At the HSE level, NiMn5O4(BO3)2 (space group Pmc21) shows a computed Eg of 1.50 eV.
At the HSE level, AlSCl7 (space group Pc) shows a computed Eg of 4.07 eV.
According to HSE, VO2 (space group C2/c) has a computed Eg of 1.96 eV. Experimentally, VO2 (P21/c) has a band gap of 0.6 eV.
At the HSE level, Ca7ZrN6 (space group Ibam) shows a computed Eg of 2.08 eV.
At the HSE level, Cs2Hg2SnBr4 (space group I4/mmm) shows a computed Eg of 0.00 eV.
According to r²SCAN, V6CrNi (space group Cmmm) has a computed Eg of 0.00 eV.
According to r²SCAN, GdNi12B6 (space group Cmc21) has a computed Eg of 0.00 eV.
According to HSE, Ba3SbAs (space group P21/c) has a computed Eg of 1.17 eV.
According to HSE, C18H16Ge (space group C2/c) has a computed Eg of 4.43 eV.
At the r²SCAN level, Zr2Cu2Sn (space group P4/mbm) shows a computed Eg of 0.00 eV.
According to HSE, Cs3NbTeS3 (space group R3m) has a computed Eg of 3.07 eV.
According to HSE, KAgZrSe3 (space group P21/m) has a computed Eg of 1.14 eV.
According to HSE, Pu2Br3Cl (space group C2/m) has a computed Eg of 1.12 eV.
At the HSE level, Ba2V2OSe2F2 (space group I4/mmm) shows a computed Eg of 1.83 eV.
According to HSE, FeSn2V3(PO4)6 (space group P1) has a computed Eg of 2.11 eV.
At the HSE level, HfV2MoO6 (space group R3) shows a computed Eg of 1.95 eV.
According to HSE, Sr2FeMoO6 (space group P21/c) has a computed Eg of 0.30 eV. In experiments on Sr2FeMoO6 (double perovskite, P4/mmm), the band gap is 0 eV (metallic, no gap).
At the r²SCAN level, NaAg2AlF8 (space group C2/m) shows a computed Eg of 1.15 eV.
At the HSE level, Na3Tb3ZrS8 (space group R-3m) (remark: 4f levels left out) shows a computed Eg of 2.73 eV.
At the r2SCAN+rVV10 level, K3NpPu3Se8 (space group R-3m) shows a computed Eg of 0.42 eV.
According to HSE, NaSr2SbBr8 (space group P2/m) has a computed Eg of 3.32 eV.
At the r²SCAN level, NiCu2Zn9 (space group P-1) shows a computed Eg of 0.00 eV.
According to r2SCAN+rVV10, SrCdInBr5 (space group C2/c) has a computed Eg of 3.33 eV.
According to r²SCAN, Ta6RhSn (space group Pm-3) has a computed Eg of 0.00 eV.
At the r²SCAN level, Ca2NiFeN2 (space group Pmmm) shows a computed Eg of 0.00 eV.
According to HSE, Fr2TeBr4Cl2 (space group I4/mmm) has a computed Eg of 2.66 eV.
At the r²SCAN level, HfRhPt (space group P63/mmc) shows a computed Eg of 0.00 eV.
According to r2SCAN+rVV10, Cs4LaI7 (space group C2/m) has a computed Eg of 2.90 eV.
At the r²SCAN level, Tl5Zr2F13 (space group C2/m) shows a computed Eg of 4.56 eV.
According to HSE, Na2AgYBr6 (space group R3) has a computed Eg of 4.60 eV.
At the HSE level, K3PdF6 (space group P21/c) shows a computed Eg of 2.79 eV.
According to r2SCAN+rVV10, C7H6ClNS (space group P21/c) has a computed Eg of 2.72 eV.